clean Cu(111), surface Cu atom (bonded to 9 Cu, and to O of the adsorbate; 0.1 Å above the adsorbate-free surface's top heavy atom) beside intact adsorbed SiMe3(OMe), adsorption density 1.14 nm⁻²
functional: r2SCAN ΔSCF on r2SCAN+rVV10 geometries
remark: its lab check passed, but had no case like this
Cu 2p3/2 binding energy (referenced to the Fermi level, calibrated to one measured line): 932.41 eV
XPS chemical shift of Cu 2p3/2 from the substrate component: -0.39 eV
initial-state term of ΔEB(Cu 2p3/2) relative to the substrate line: -0.46 eV
Cu 2p3/2 core-level shift from the substrate line (final-state part only): 0.07 eV

quartz (SiO₂) (space group P3₂21, no. 154), point defect Vac_O, charge -1, spin 1/2, about C1 symmetry, nucleus: O with 2 Si at 1.60 to 1.61 Å, 3.79 Å from the atom with the most spin
functional: DD-PBE0 on HSE06 geometries
remark: a lower, rearranged state exists
¹⁷O hyperfine coupling (Axx + Ayy + Azz)/3: -8.38 MHz
A_dip(¹⁷O) (A∥ = A_iso + 2A_dip): -0.77 MHz
¹⁷O NQCC: -5.65 MHz
net unpaired spin inside the atomic Voronoi polyhedron: 0.021 electrons

gas-phase reaction La(OSiMe3)3 → La(OSiMe3)2 + OSiMe3
functional: CCSD(T)//PBE0-D3(BJ)
remark: not checked against measurements
bond dissociation enthalpy, ΔH_298: 532.8 kJ mol⁻¹

TaCp(CO)4 adsorbed on Al-terminated Al3Ta(110)
functional: detailed balance with unit sticking on r2SCAN+rVV10//rev-vdW-DF2
remark: the same calculation in rev-vdW-DF2 missed its lab check on binding energies
log10 k_des(200 °C) in s⁻¹: 8.9
log10 k_des(300 °C) in s⁻¹: 10.6
log10 k_des(400 °C) in s⁻¹: 11.7